DFT results

r²SCAN ΔSCF on r²SCAN+rVV10 geometries predicts that a Hf atom (bonded to 4 O, and to 2 O of the surface) of intact adsorbed Hf(OMe)4 on α-cristobalite SiO2(101) slab with single (Q3) silanols at a coverage of 4.9 nm⁻² (adsorption density 0.61 nm⁻²) (remark: its lab check passed, but had no case like this; its calibration, in a metal, may not carry over; less sure for a transition metal in a compound) has a BE(Hf 4f7/2) relative to E_vac of the surface prior to adsorption (single-line experimental calibration) of 21.70 eV.
r²SCAN ΔSCF on r²SCAN+rVV10 geometries gives a surface Hf atom (bonded to 6 O and H, and to C of the adsorbate; 1.5 Å below the adsorbate-free surface's top heavy atom; one of 2 alike) beside intact adsorbed AlMe3 on hydroxylated (-111) surface of monoclinic HfO2 with 2.3 terminal and 2.3 bridging OH groups per nm² (adsorption density 0.76 nm⁻²) (remark: its lab check passed, but had no case like this; its calibration, in a metal, may not carry over; less sure for a transition metal in a compound) a BE(Hf 4f7/2) relative to E_vac of the surface prior to adsorption (single-line experimental calibration) of 21.35 eV.
r²SCAN ΔSCF on r²SCAN+rVV10 geometries predicts that a Hf atom (in C6H18HfN3; bonded to 3 N, and to 3 Ru of the surface) of the adsorbed product of the step Hf(NMe2)4 → Hf(NMe2)3* + NMe2* on bare Ru(0001) (coverage 0.99 per nm²) (remark: its lab check passed, but had no case like this; its calibration, in a metal, may not carry over; the product may have lower forms; less sure for a transition metal in a compound) has a Hf 4f7/2 core-level binding energy relative to EF (calibrated against one experimental peak) of 14.88 eV.
PBEsol ΔSCF on r²SCAN+rVV10 geometries predicts that a Hf atom (in Cl3Hf; bonded to 3 Cl, and to 2 O of the surface) of the adsorbed product of the step O-H* + HfCl4 → O-HfCl3* + HCl on surface-hydroxylated bixbyite-structured Y2O3(111) bearing 3.1 bridge-bonded OH per nm² (adsorption density 0.52 nm⁻²) (remark: its lab check passed, but had no case like this; its calibration, in a metal, may not carry over; the product may have lower forms; less sure for a transition metal in a compound) has a BE(Hf 4f7/2) relative to E_vac of the surface prior to adsorption (single-line experimental calibration) of 20.01 eV.